Formula & Symmetry & Case & Method & Remark & D(E) averaged from about 0.4 eV below to about 0.4 eV above E_F [states/eV per atom] \\
\hline
Au5Cu3Sn8 & P-3m1 & neutral B interstitial, 48-atom cell & PBEsol & - & 0.362 \\
CaCo₂Ga₃ & Cmcm & - & HSE06 & - & 0.399 \\
Fe2GeSi & P4/mmm & Al substituting for Si, 1 in 8 & TM & doubtful: the average over energy may be far from the value at the Fermi level itself, and can even change the other way & 0.265 \\
Y₃GaO & Cmcm & Al_Ga, 1/6 substitution & r2SCAN-L & - & 0.721 \\
RhCuZn₆ & Pmm2 & neutral V_Rh, periodic cell with 32 atoms & HSE12s & - & 0.250 \\
Sc4SSe5 & C2/m & - & LDA & - & 0.181 \\
Sc₄IrPt₂Zn & R3̄m & La_Sc (8-fold site), 1/16 substitution & optPBE-vdW & - & 0.656 \\
HfPtPd₂ & P4/mmm & - & LDA & - & 0.382 \\
Ni₃Cu₃S₈ & R3̄m & neutral V_Ni, periodic cell with 28 atoms & LDA & - & 0.696 \\
CaAu₁₀Ag₂ & P1̄ & Li_Ag, 1/4 substitution & PBEsol & doubtful & 0.265 \\
Hf6ZrC3N4 & C2/m & - & PBEsol & - & 0.207 \\
AgAl₂Te₄ & P4̄2m & neutral Teᵢ, periodic cell with 28 atoms & mBEEF & - & 0.306 \\